Calculations on Li<sub>3</sub>LaTe<sub>3</sub> [R-3, #148] (at T = 300 K) with r2SCAN+rVV10 yield a median free path (heat carriers) of 71 nm, a median speed (heat carriers) of 1.7 km/s and a median lifetime (heat carriers) of 40 ps. Calculations on MgAuF5 [P-1] (at 300 K) with r²SCAN yield a median free path (heat carriers) of 12 nm, a median speed (heat carriers) of 2.3 km/s and a median lifetime (heat carriers) of 5.8 ps. Calculations on ZnCoSi<sub>2</sub>O<sub>6</sub> [C2/c, #15] (at T = 300 K) with r2SCAN+U yield a median free path (heat carriers) of 35 nm, a median speed (heat carriers) of 3.4 km/s and a median lifetime (heat carriers) of 9.3 ps. Calculations on NaLuS<sub>2</sub> [R-3m, #166] (at T = 300 K) with r²SCAN yield a median free path (heat carriers) of 20 nm, a median speed (heat carriers) of 2.2 km/s and a median lifetime (heat carriers) of 10 ps. Calculations on ceria (CeO<sub>2</sub>) [Fm-3m, #225] (at T = 600 K) with r²SCAN yield a median free path (heat carriers) of 3.7 nm, a median speed (heat carriers) of 3.8 km/s and a median lifetime (heat carriers) of 1.4 ps. Calculations on Nb<sub>4</sub>N<sub>5</sub> [I4/m, #87] (at T = 300 K) with r²SCAN yield a median free path (heat carriers) of 63 nm, a median speed (heat carriers) of 3.9 km/s and a median lifetime (heat carriers) of 16 ps. With r²SCAN, we obtain for Zn<sub>2</sub>SiS<sub>4</sub> [I-42m, #121] (at T = 300 K) a median free path (heat carriers) of 180 nm, a median speed (heat carriers) of 2.8 km/s and a median lifetime (heat carriers) of 48 ps. With r²SCAN, we obtain for Zn3(AsO4)2·4H2O [P-1] (at 300 K) a median free path (heat carriers) of 29 nm, a median speed (heat carriers) of 2.3 km/s and a median lifetime (heat carriers) of 10 ps.